First-principles data

* β-Si3N4(0001) with 6.0 NH2 and 6.0 NH per nm², band of the bend of NH bonded to Hf and Si (mixed with the symmetric N-C stretch of CH3 bonded to N; one mode per cell) at the reacting site after the step N-H* + Hf(NMe2)4 → N-Hf(NMe2)3* + HNMe2, 1.5 nm² cell: GGA-PBEsol (remark: such values missed their lab check in r2SCAN+rVV10; the product may have lower forms) harmonic wavenumber 945 cm-1
* bare Si(100), with buckled dimers (p(2×2)), band of the rock of CH3 bonded to N (the 3rd highest in wavenumber of 3 such; 2 modes per cell) at the reacting site after the step SiMe3(NMe2) → SiMe3* + NMe2*, 1.2 nm² cell: r2SCAN+rVV10 (remark: the product may have lower forms) harmonic wavenumber (intensity-weighted mean) 1082 cm-1, harmonic wavenumber with D in place of H 834 cm-1